Computed values

compound & space group & case & functional & remark & result \\
\hline
wurtzite cadmium sulphide & - & Re_Cd & DD-RSH-CAM & - & maximum stable charge state 3 e; lower limit of the stable charge states 0.00 e \\
ScAl & Pm-3m, #221 & self-supporting film (orientation (110), thickness 1.43 nm), 6 atomic layers thick, [001] transport direction, T = 300 K & PBEsol on rescaled r2SCAN geometries & not checked against measurements & ballistic conductance per unit width for a Fermi level shift of -0.2 eV 6.28 G₀/nm; ballistic conductance per unit width for a Fermi level shift of -0.1 eV 6.20 G₀/nm; ballistic conductance per unit width for a Fermi level shift of +0.1 eV 7.72 G₀/nm; ballistic conductance per unit width for a Fermi level shift of +0.2 eV 8.48 G₀/nm \\